Compound & Space group & Case & Method & Remark & Result \\
\hline
PtCoNi2B2 & Fmm2 & on the lattice of FeCoNi2B2 & DFT-PBE & - & density of states within about 0.2 eV of the Fermi level 0.581 states/eV per atom; spin polarisation near the Fermi level -1.39 %; largest spin moment on one atom 0.769 μB \\
tetragonal Ba$_{2}$MnVSb$_{4}$ & I$\bar{4}$m2 & biaxial ε$_{∥}$ = +1.5%, (001) plane & DFT-PBEsol & not the ground state & density of states within about 0.2 eV of the Fermi level 0.682 states/eV per atom; spin polarisation near the Fermi level -14.44 %; largest spin moment on one atom 3.188 μB; energy relative to the unstrained cell 2.471 meV/atom; mean in-plane stress, positive in tension 0.857 GPa \\
orthorhombic NbTi$_{3}$Si$_{2}$Ge$_{2}$ & Pmmm & uniaxial strain ε = +0.75% along [001] & DFT (LDA) & - & density of states within about 0.2 eV of the Fermi level 0.616 states/eV per atom; energy relative to the unstrained cell 0.391 meV/atom; uniaxial stress, positive in tension 0.993 GPa \\
CoPdNi & P3m1 & - & DFT-PBEsol & - & density of states within about 0.2 eV of the Fermi level 1.211 states/eV per atom; mean Fermi velocity 3.050 10⁵ m/s; spin polarisation near the Fermi level -71.57 %; largest spin moment on one atom 1.818 μB \\